r2SCAN+rVV10 run on TbZn(100)/Rh(100) finished: W_sep = 4.59 J m-2, shortest interfacial contact distance = 2.39 Å, contact potential difference Φ(TbZn) − Φ(Rh) = -0.833 eV
r2SCAN+rVV10 run on R-3m TlBiS2(10-14) on Fm-3m PbS(110), fit 4 finished: W_sep = 0.504 J m-2, shortest interfacial contact distance = 2.80 Å, dipole-induced potential shift at the interface = 0.0718 eV
r2SCAN+rVV10 run on Zr2Si(001)/NbO(100) finished: W_sep = 4.30 J m-2, shortest interfacial contact distance = 2.03 Å, contact potential difference Φ(Zr2Si) − Φ(NbO) = 1.24 eV
r2SCAN+rVV10 run on Y2O3(110)/BP(110) finished: W_sep = 1.04 J m-2, shortest interfacial contact distance = 1.44 Å, dipole-induced potential shift at the interface = -2.46 eV
r2SCAN+rVV10 run on K(110)/Gd2Sn2O7(110) (remark: this method failed a lab check: work of separation) finished: W_sep = 1.49 J m-2
r2SCAN+rVV10 run on Fm-3m TiN(100) on Pm-3m CsCl(100), fit 2 (remark: this method failed a lab check: work of separation) finished: W_sep = 0.390 J m-2
r2SCAN+rVV10 run on Pnma SrHfO3(010) on F-43m GaAs(100), fit 2 finished: W_sep = 1.38 J m-2, shortest interfacial contact distance = 1.88 Å, dipole-induced potential shift at the interface = -0.637 eV
r2SCAN+rVV10 run on F-43m ZnSe(110) on Fm-3m K2PtCl6(110) finished: W_sep = 0.123 J m-2, shortest interfacial contact distance = 2.91 Å, dipole-induced potential shift at the interface = 0.303 eV
r2SCAN+rVV10 run on I4/mmm Ba3In2O6(001) on Fm-3m PbTe(100) finished: W_sep = 0.511 J m-2, shortest interfacial contact distance = 2.42 Å, dipole-induced potential shift at the interface = -1.58 eV
r2SCAN+rVV10 run on Pnma NiSi(011) on Cmmm Nb5B6(010) finished: W_sep = 4.54 J m-2, shortest interfacial contact distance = 2.21 Å, contact potential difference Φ(NiSi) − Φ(Nb5B6) = 0.800 eV
r2SCAN+rVV10 run on Sc2O3(100)/Ba2ZrS4(001) finished: W_sep = 1.11 J m-2, shortest interfacial contact distance = 2.56 Å, dipole-induced potential shift at the interface = -0.497 eV
r2SCAN+rVV10 run on TaB(010)/CaO(100), coincidence cell 2 (remark: this method failed a lab check: work of separation) finished: W_sep = 0.977 J m-2